Computed values

ordered Al0.25In0.75Se, point defect Zn_In (site 2 of 3) in a sheet, site fraction 1/9 by r²SCAN -> E_vac − E_F 5.60 eV
orthorhombic ordered W0.6Mo0.4(010) in Fmmm, film thickness 6.8 Å by PBE -> E_vac − E_F 4.79 eV
B27-titanium monoboride(010), film thickness 9.1 Å by PBEsol -> E_vac − E_F 3.92 eV
tetragonal HfTa2C3(001) in I4/mmm, film thickness 6.7 Å by rev-vdW-DF2 -> E_vac − E_F 3.72 eV
hexagonal V2WC3(10-10) in P-62c, film thickness 8.5 Å by PBEsol -> E_vac − E_F 4.13 eV
RuCoGeSi, (100) thin film, thickness ≈ 14 Å, indices referred to the ordered cell by PBEsol -> E_vac − E_F 4.41 eV
rock-salt ScN in Fm-3m, (001) surface, 20.3 Å film by PBE -> E_vac − E_F 3.59 eV
tetragonal Zr2Co2In(100) in P4/mbm, film thickness 7.1 Å by PBEsol -> E_vac − E_F 3.59 eV
ordered GeTe0.25S0.75Se, nanosheet by r²SCAN (remark: doubtful) -> E_vac − E_F 5.72 eV
orthorhombic Rb2Pd3Se4(010) in Fddd, film thickness 5.5 Å by PBEsol -> E_vac − E_F 3.62 eV
tetragonal ZrFePdSi2(100) in I-4m2, film thickness 3.9 Å by PBE (remark: doubtful) -> E_vac − E_F 4.53 eV
LaIrSi3 in I4mm, (100) surface, 8.6 Å film by RPBE -> E_vac − E_F 4.01 eV